DFT results

r2SCAN meta-GGA predicts that LaBiAl₂O₆ (P4/mmm, no. 123) (on the lattice of LaLuAl2O6) has an average nearest-neighbor distance of 2.012 Å and a Bi-site bond length averaged over the 12 nearest neighbours of 2.629 Å.
HSE06 hybrid DFT gives RbLiPbF₆ (P312, no. 149) (on the lattice of RbLiGeF6) an average nearest-neighbor distance of 2.058 Å and a Pb-site bond length averaged over the 6 nearest neighbours of 2.052 Å.
DFT (PBEsol) predicts that a two-dimensional crystal of ordered PbSe₀.₅Te₀.₅ has an average nearest-neighbor distance of 2.887 Å, a vertical distance between the top and bottom atoms of 3.097 Å, a cell parameter a of 4.442 Å, a b-axis length of 4.465 Å and an avg. 1NN shell distance (Pb site) of 2.963 Å.
r2SCAN meta-GGA gives PbV₅Ge₆ (C222, no. 21) (on the lattice of PbSi5Ge6) an average nearest-neighbor distance of 2.639 Å and a V-site bond length averaged over the 4 nearest neighbours of 2.678 Å.